Computed values

Co at the Σ5 CSL twist boundary on the (001) plane of fcc Cu, substitutional solute on the Cu site, 3.13 atoms nm⁻² by LDA + Landauer transport (remark: the same calculation in r2SCAN missed its lab check on pure metals' clean boundaries; the functionals differ widely on the added resistance; what a magnetic solute adds depends strongly on the functional; may not be converged) → AR_↑ 0.354 fΩ m², spin-down specific resistance 1.45 fΩ m²